Calculated properties

formula	space group	theory	result
Rb2Zn3S4	Ibam	DFT-r2SCAN	number of 4p electrons per rubidium atom in filled states 6.0; centroid of the occupied Rb 4p PDOS (E_VBM = 0) -10.41 eV; number of 3d electrons per zinc atom in filled states 10; centroid of the occupied Zn 3d PDOS (E_VBM = 0) -5.85 eV; number of 3p electrons per sulfur atom in filled states 5.3; centroid of the occupied S 3p PDOS (E_VBM = 0) -1.78 eV
La2CoPt	Amm2	DFT-r2SCAN	number of 5d electrons per platinum atom in filled states 8.9; mean energy of the filled platinum 5d states measured from the Fermi level -3.49 eV
Nd2ONBr	P3m1	DFT-r2SCAN	number of 5d electrons per neodymium atom in filled states 1.6; centroid of the occupied Nd 5d PDOS (E_VBM = 0) -2.27 eV; number of 2p electrons per oxygen atom in filled states 4.8; centroid of the occupied O 2p PDOS (E_VBM = 0) -2.80 eV; number of 2p electrons per nitrogen atom in filled states 4.0; centroid of the occupied N 2p PDOS (E_VBM = 0) -0.66 eV
CeZnPO	R-3m	DFT-r2SCAN	number of 5d electrons per cerium atom in filled states 1.4; centroid of the occupied Ce 5d PDOS (E_VBM = 0) -4.88 eV; number of 4f electrons per cerium atom in filled states 1.2; centroid of the occupied Ce 4f PDOS (E_VBM = 0) -0.51 eV; number of 3d electrons per zinc atom in filled states 10; centroid of the occupied Zn 3d PDOS (E_VBM = 0) -8.05 eV
La2Sc2CSb2	I4/mmm	DFT-r2SCAN	number of 5s electrons per antimony atom in filled states 1.5; mean energy of the filled antimony 5s states measured from the Fermi level -9.76 eV; number of 5p electrons per antimony atom in filled states 3.8; mean energy of the filled antimony 5p states measured from the Fermi level -3.01 eV
TlMgSbI6	P312	r2SCAN+rVV10	number of 6s electrons per thallium atom in filled states 2.0; centroid of the occupied Tl 6s PDOS (E_VBM = 0) -4.06 eV; number of 6p electrons per thallium atom in filled states 1.0; number of 5s electrons per antimony atom in filled states 2.0; centroid of the occupied Sb 5s PDOS (E_VBM = 0) -8.14 eV; number of 5p electrons per antimony atom in filled states 2.4
Sr2RuRhGe2	P-4m2	DFT-r2SCAN	number of 4p electrons per germanium atom in filled states 3.2; mean energy of the filled germanium 4p states measured from the Fermi level -3.11 eV
C13H12Cl2N4OS	P-1	r2SCAN+rVV10	number of 2p electrons per carbon atom in filled states 2.7; centroid of the occupied C 2p PDOS (E_VBM = 0) -5.09 eV; number of 1s electrons per hydrogen atom in filled states 0.7; centroid of the occupied H 1s PDOS (E_VBM = 0) -5.29 eV; number of 2p electrons per oxygen atom in filled states 4.7; centroid of the occupied O 2p PDOS (E_VBM = 0) -3.14 eV
KSbCl6	C2/c	r2SCAN+rVV10	number of 3p electrons per potassium atom in filled states 6.0; centroid of the occupied K 3p PDOS (E_VBM = 0) -11.07 eV; number of 5s electrons per antimony atom in filled states 1.3; centroid of the occupied Sb 5s PDOS (E_VBM = 0) -9.91 eV; number of 5p electrons per antimony atom in filled states 2.2; number of 3p electrons per chlorine atom in filled states 5.4
Sc2WFe5B2	P4/mbm	DFT-r2SCAN	number of 3d electrons per scandium atom in filled states 2.0; mean energy of the filled scandium 3d states measured from the Fermi level -2.30 eV; number of 5d electrons per tungsten atom in filled states 5.1; mean energy of the filled tungsten 5d states measured from the Fermi level -2.79 eV; number of 3d electrons per iron atom in filled states 6.7; mean energy of the filled iron 3d states measured from the Fermi level -2.67 eV
K2Ga2As2O7	Imm2	DFT-r2SCAN	number of 3p electrons per potassium atom in filled states 6.0; centroid of the occupied K 3p PDOS (E_VBM = 0) -12.45 eV; number of 4s electrons per gallium atom in filled states 0.5; centroid of the occupied Ga 4s PDOS (E_VBM = 0) -6.24 eV; number of 4p electrons per gallium atom in filled states 0.8; centroid of the occupied Ga 4p PDOS (E_VBM = 0) -3.87 eV
Ta3NbSn	C2/c	DFT-r2SCAN	number of 5p electrons per tin atom in filled states 2.9; mean energy of the filled tin 5p states measured from the Fermi level -3.47 eV
KEuSiS4	P21/m	DFT-r2SCAN	number of 3p electrons per sulfur atom in filled states 4.7; mean energy of the filled sulfur 3p states measured from the Fermi level -1.95 eV
CaWO4	I41/a	DFT-r2SCAN	number of 5d electrons per tungsten atom in filled states 3.1; centroid of the occupied W 5d PDOS (E_VBM = 0) -3.74 eV; number of 2p electrons per oxygen atom in filled states 4.9; centroid of the occupied O 2p PDOS (E_VBM = 0) -2.11 eV
Zr5Ru6Sb	Immm	DFT-r2SCAN	number of 4d electrons per zirconium atom in filled states 2.9; mean energy of the filled zirconium 4d states measured from the Fermi level -3.31 eV; number of 4d electrons per ruthenium atom in filled states 7.4; mean energy of the filled ruthenium 4d states measured from the Fermi level -3.08 eV; number of 5s electrons per antimony atom in filled states 1.4; mean energy of the filled antimony 5s states measured from the Fermi level -11.49 eV
Ba3Ag2Ge2	C2/m	DFT-r2SCAN	number of 4p electrons per germanium atom in filled states 3.7; mean energy of the filled germanium 4p states measured from the Fermi level -1.49 eV
La3Te2S	P-3m1	r2SCAN+rVV10	number of 5d electrons per lanthanum atom in filled states 2.2; number of 4f electrons per lanthanum atom in filled states 0.2; mean energy of the filled lanthanum 4f states measured from the Fermi level -2.09 eV; number of 5s electrons per tellurium atom in filled states 1.6; mean energy of the filled tellurium 5s states measured from the Fermi level -12.18 eV; number of 5p electrons per tellurium atom in filled states 4.4
RbMgZnBr5	C2/c	r2SCAN+rVV10	number of 4p electrons per rubidium atom in filled states 6.0; centroid of the occupied Rb 4p PDOS (E_VBM = 0) -8.82 eV; number of 3d electrons per zinc atom in filled states 10; centroid of the occupied Zn 3d PDOS (E_VBM = 0) -5.35 eV; number of 4p electrons per bromine atom in filled states 5.7; centroid of the occupied Br 4p PDOS (E_VBM = 0) -1.24 eV
KGdTa2O7	P4/mmm	DFT-r2SCAN	number of 5d electrons per tantalum atom in filled states 2.4; centroid of the occupied Ta 5d PDOS (E_VBM = 0) -4.02 eV; number of 2p electrons per oxygen atom in filled states 4.9; centroid of the occupied O 2p PDOS (E_VBM = 0) -2.57 eV
Tl2TeOF4	Cmcm	r2SCAN+rVV10	number of 5p electrons per tellurium atom in filled states 1.7; centroid of the occupied Te 5p PDOS (E_VBM = 0) -4.34 eV; number of 2p electrons per oxygen atom in filled states 4.9; centroid of the occupied O 2p PDOS (E_VBM = 0) -1.49 eV; number of 2p electrons per fluorine atom in filled states 5.6; centroid of the occupied F 2p PDOS (E_VBM = 0) -3.60 eV
CaLa4Ru	P21/m	DFT-r2SCAN	number of 5d electrons per lanthanum atom in filled states 2.3; centroid of the occupied La 5d PDOS (E_VBM = 0) -1.27 eV; number of 4f electrons per lanthanum atom in filled states 0.1; centroid of the occupied La 4f PDOS (E_VBM = 0) -1.43 eV; number of 4d electrons per ruthenium atom in filled states 7.3; centroid of the occupied Ru 4d PDOS (E_VBM = 0) -2.19 eV
La5CrPb3	P-62m	DFT-r2SCAN	number of 6s electrons per lead atom in filled states 1.5; mean energy of the filled lead 6s states measured from the Fermi level -8.38 eV; number of 6p electrons per lead atom in filled states 2.9; mean energy of the filled lead 6p states measured from the Fermi level -1.61 eV
Zr4ReZn3	P4/mmm	DFT-r2SCAN	number of 4d electrons per zirconium atom in filled states 3.4; mean energy of the filled zirconium 4d states measured from the Fermi level -1.86 eV; number of 5d electrons per rhenium atom in filled states 6.1; mean energy of the filled rhenium 5d states measured from the Fermi level -2.05 eV; number of 3d electrons per zinc atom in filled states 9.9; mean energy of the filled zinc 3d states measured from the Fermi level -7.19 eV
Sr2Ni17	R-3m	DFT-r2SCAN	number of 3d electrons per nickel atom in filled states 8.9; mean energy of the filled nickel 3d states measured from the Fermi level -2.09 eV
La2PtIn3	P63/mmc	DFT-r2SCAN	number of 5s electrons per indium atom in filled states 1.1; mean energy of the filled indium 5s states measured from the Fermi level -5.82 eV; number of 5p electrons per indium atom in filled states 2.1; mean energy of the filled indium 5p states measured from the Fermi level -2.74 eV
Ca3Mg9Pd2	Immm	DFT-r2SCAN	number of 4d electrons per palladium atom in filled states 9.7; mean energy of the filled palladium 4d states measured from the Fermi level -3.06 eV
TlUVO6	C2	DFT-r2SCAN	number of 5f electrons per uranium atom in filled states 2.6; centroid of the occupied U 5f PDOS (E_VBM = 0) -1.83 eV; number of 3d electrons per vanadium atom in filled states 2.9; centroid of the occupied V 3d PDOS (E_VBM = 0) -3.37 eV; number of 2p electrons per oxygen atom in filled states 4.6; centroid of the occupied O 2p PDOS (E_VBM = 0) -2.41 eV
CaIr2As2	P4/nmm	DFT-r2SCAN	number of 5d electrons per iridium atom in filled states 8.0; mean energy of the filled iridium 5d states measured from the Fermi level -3.37 eV; number of 4s electrons per arsenic atom in filled states 1.6; mean energy of the filled arsenic 4s states measured from the Fermi level -12.49 eV; number of 4p electrons per arsenic atom in filled states 3.7; mean energy of the filled arsenic 4p states measured from the Fermi level -5.00 eV
Chevrel-phase TbMo6S8	-	DFT-r2SCAN	number of 5d electrons per terbium atom in filled states 1.7; number of 4d electrons per molybdenum atom in filled states 5.2; mean energy of the filled molybdenum 4d states measured from the Fermi level -2.64 eV; number of 3p electrons per sulfur atom in filled states 4.5; mean energy of the filled sulfur 3p states measured from the Fermi level -3.95 eV
monoclinic wolframite-type copper(II) tungstate	P2/c	DFT-r2SCAN	number of 3d electrons per copper atom in filled states 9.2; centroid of the occupied Cu 3d PDOS (E_VBM = 0) -2.18 eV; number of 5d electrons per tungsten atom in filled states 3.1; centroid of the occupied W 5d PDOS (E_VBM = 0) -5.07 eV; number of 2p electrons per oxygen atom in filled states 4.9; centroid of the occupied O 2p PDOS (E_VBM = 0) -3.66 eV
Hf4FeCoP2	Pm	DFT-r2SCAN	number of 3p electrons per phosphorus atom in filled states 3.8; mean energy of the filled phosphorus 3p states measured from the Fermi level -4.57 eV
PbCo2(HPO4)(PO4)(OH)·H2O	P21/m	r2SCAN+U	number of 6s electrons per lead atom in filled states 1.9; centroid of the occupied Pb 6s PDOS (E_VBM = 0) -5.59 eV; number of 6p electrons per lead atom in filled states 0.8; centroid of the occupied Pb 6p PDOS (E_VBM = 0) -4.22 eV; number of 3d electrons per cobalt atom in filled states 7.2; centroid of the occupied Co 3d PDOS (E_VBM = 0) -2.28 eV